{"formula": "cristobalite-type boron arsenate", "sg": "I-4, no. 82", "xc": "an optimally tuned hybrid (PBE-based)", "tuned amount of Fock exchange in the short range [%]": 32.7, "Wannier spread Ω of the orbital used for tuning [Å²]": 1.72}
{"formula": "SrSi4O9", "sg": "P21, no. 4", "xc": "an optimally tuned hybrid (PBE-based)", "tuned amount of Fock exchange in the short range [%]": 36.3, "Wannier spread Ω of the orbital used for tuning [Å²]": 1.14}
{"formula": "Na3TlLa3YSe8", "sg": "R-3m, no. 166", "xc": "an optimally tuned hybrid (PBE-based)", "tuned amount of Fock exchange in the short range [%]": 34.7, "Wannier spread Ω of the orbital used for tuning [Å²]": 3.85}
{"formula": "Cs2ZnTe2", "sg": "Ibam, no. 72", "xc": "an optimally tuned hybrid (PBE-based)", "tuned amount of Fock exchange in the short range [%]": 39.6, "Wannier spread Ω of the orbital used for tuning [Å²]": 3.36}
{"formula": "AcZrO2N", "sg": "Pnma, no. 62", "xc": "an optimally tuned hybrid (PBE-based)", "tuned amount of Fock exchange in the short range [%]": 15.3, "Wannier spread Ω of the orbital used for tuning [Å²]": 2.38}
{"formula": "Ca15Al4Sb6Te12", "sg": "C2/m, no. 12", "xc": "an optimally tuned hybrid (PBE-based)", "tuned amount of Fock exchange in the short range [%]": 32.4, "Wannier spread Ω of the orbital used for tuning [Å²]": 4.07}
{"formula": "Cs2GeTeSe2", "sg": "C2/m, no. 12", "xc": "an optimally tuned hybrid (PBE-based)", "tuned amount of Fock exchange in the short range [%]": 36.6, "Wannier spread Ω of the orbital used for tuning [Å²]": 2.77}
{"formula": "Li3Y7Ge2S8", "sg": "P1, no. 1", "xc": "an optimally tuned hybrid (PBE-based)", "tuned amount of Fock exchange in the short range [%]": 18.0, "Wannier spread Ω of the orbital used for tuning [Å²]": 8.70}
{"formula": "RaHgTe2", "sg": "I4/mcm, no. 140", "xc": "an optimally tuned hybrid (PBE-based)", "tuned amount of Fock exchange in the short range [%]": 37.3, "Wannier spread Ω of the orbital used for tuning [Å²]": 3.46}
{"formula": "MgBe3Te4", "sg": "I-42m, no. 121", "xc": "an optimally tuned hybrid (PBE-based)", "tuned amount of Fock exchange in the short range [%]": 38.6, "Wannier spread Ω of the orbital used for tuning [Å²]": 2.93}
{"formula": "MgIn2Se4", "sg": "Imma", "xc": "an optimally tuned hybrid (PBE-based)", "tuned amount of Fock exchange in the short range [%]": 33.2, "Wannier spread Ω of the orbital used for tuning [Å²]": 2.26}
{"formula": "BaAg2GeS4", "sg": "I-42m", "xc": "an optimally tuned hybrid (PBE-based)", "tuned amount of Fock exchange in the short range [%]": 28.3, "Wannier spread Ω of the orbital used for tuning [Å²]": 2.41}
{"formula": "GaAlTe2", "sg": "Cmc21, no. 36", "xc": "an optimally tuned hybrid (PBE-based)", "tuned amount of Fock exchange in the short range [%]": 32.1, "Wannier spread Ω of the orbital used for tuning [Å²]": 3.34}
{"formula": "LiSr3AlAs2Se2", "sg": "P2/m, no. 10", "xc": "an optimally tuned hybrid (PBE-based)", "tuned amount of Fock exchange in the short range [%]": 30.2, "Wannier spread Ω of the orbital used for tuning [Å²]": 3.23}
{"formula": "NaLiMgSiTe4", "sg": "Pc, no. 7", "xc": "an optimally tuned hybrid (PBE-based)", "tuned amount of Fock exchange in the short range [%]": 38.9, "Wannier spread Ω of the orbital used for tuning [Å²]": 2.96}
{"formula": "KNaBiS2", "sg": "Pc, no. 7", "xc": "an optimally tuned hybrid (PBE-based)", "tuned amount of Fock exchange in the short range [%]": 32.4, "Wannier spread Ω of the orbital used for tuning [Å²]": 5.44}
{"formula": "In2TeSe4", "sg": "I4/m, no. 87", "xc": "an optimally tuned hybrid (PBE-based)", "tuned amount of Fock exchange in the short range [%]": 22.7, "Wannier spread Ω of the orbital used for tuning [Å²]": 3.95}
{"formula": "CuPS", "sg": "Pbcn, no. 60", "xc": "an optimally tuned hybrid (PBE-based)", "tuned amount of Fock exchange in the short range [%]": 24.6, "Wannier spread Ω of the orbital used for tuning [Å²]": 0.66}
{"formula": "GeSi5", "sg": "Pbam", "xc": "an optimally tuned hybrid (PBE-based)", "tuned amount of Fock exchange in the short range [%]": 23.7, "Wannier spread Ω of the orbital used for tuning [Å²]": 2.36}
{"formula": "B3 beryllium telluride", "xc": "an optimally tuned hybrid (PBE-based)", "tuned amount of Fock exchange in the short range [%]": 35.2, "Wannier spread Ω of the orbital used for tuning [Å²]": 2.91}
{"formula": "ε-zinc hydroxide", "xc": "an optimally tuned hybrid (PBE-based)", "tuned amount of Fock exchange in the short range [%]": 35.9, "Wannier spread Ω of the orbital used for tuning [Å²]": 0.83}
{"formula": "Ga2GeO5", "sg": "C2/c, no. 15", "xc": "an optimally tuned hybrid (PBE-based)", "tuned amount of Fock exchange in the short range [%]": 27.5, "Wannier spread Ω of the orbital used for tuning [Å²]": 0.91}
{"formula": "ZnGa2GeN4", "sg": "I-42m, no. 121", "xc": "an optimally tuned hybrid (PBE-based)", "tuned amount of Fock exchange in the short range [%]": 21.1, "Wannier spread Ω of the orbital used for tuning [Å²]": 1.60}
{"formula": "In8SeS5Cl6", "sg": "Cm", "xc": "an optimally tuned hybrid (PBE-based)", "tuned amount of Fock exchange in the short range [%]": 31.4, "Wannier spread Ω of the orbital used for tuning [Å²]": 2.83}